According to r2SCAN, Ca2Au2InGa3 (Cm) has a shear modulus of 41.3 GPa, an elastic modulus (E) of 104 GPa, a Poisson's ratio of 0.26, a mass density of 8.05 g cm⁻³, a bulk modulus (K) of 70.6 GPa and a universal anisotropic index of 0.33.
According to r2SCAN+rVV10, AlInSe4Zn (I-4, tetragonal) has a shear modulus of 22.9 GPa, an elastic modulus (E) of 58.1 GPa, a Poisson's ratio of 0.27, a mass density of 4.87 g cm⁻³, a bulk modulus (K) of 41.8 GPa and a universal anisotropic index of 1.1.